(0001) face of wurtzite-structure ZnO after hydroxylation, carrying 5.6 OH bridges per nm², surface Zn atom (bonded to 3 O, and to O of the adsorbate; 1.2 Å below the adsorbate-free surface's top heavy atom) beside the adsorbed product of the step O-SnCl3* + H2O → O-SnCl2(OH)* + HCl (earlier: SnCl4 binds at O-H and loses Cl as HCl), coverage 0.92 per nm² by r2SCAN ΔSCF on r2SCAN+rVV10 geometries (remark: its lab check passed, but had no case like this; the slab has an unscreened polarization field; the slab's own field lowers the top's lines by roughly 0.2 eV against the substrate's; its calibration, in a metal, may not carry over; the product may have lower forms) -> core-level Zn 2p3/2 binding energy (from the vacuum level of the adsorbate-free surface, calibrated to one measured line) 1024.32 eV